First-principles data

1. tetragonal Sc₂FeRh₅B₂(100) slab [P4/mbm], outermost layer half a plane of Sc, subsurface B: r2SCAN meta-GGA E_vac − EF 3.59 eV
2. AlB2-type HfB2 [P6/mmm], (10-10) surface, ending in half a plane of Hf over B: r2SCAN meta-GGA E_vac − EF 3.40 eV; vs observed: HfB2 (P6/mmm): work function = 3.85 eV